First-principles data

A defect pair of a Zn dopant on an Al site and a Zr dopant on an Al site in wurtzite aluminum nitride (charge +1, spin 1/2, about Cs symmetry, nucleus: Al with 4 N at 1.87 to 1.90 Å, 1.9 Å from the atom with the most spin, mean of 2 alike) was studied in DFT-HSE06 (remark: the isotropic part lacks core polarization), where its ²⁷Al isotropic hyperfine coupling constant equals -24.1 MHz and its ²⁷Al anisotropic hyperfine constant b (A∥ = a + 2b) equals 1.00 MHz.

An interstitial Mo atom in sapphire (alumina) (charge +1, spin 1/2, about Ci symmetry, nucleus: Al with 6 O at 1.80 to 2.17 Å and 1 Mo at 2.26 Å, 2.26 Å from the atom with the most spin, mean of 2 alike) was studied in r2SCAN on HSE06 geometries (remark: the isotropic part lacks core polarization), where its ²⁷Al isotropic hyperfine coupling constant equals -28.8 MHz and its ²⁷Al anisotropic hyperfine constant b (A∥ = a + 2b) equals 0.54 MHz.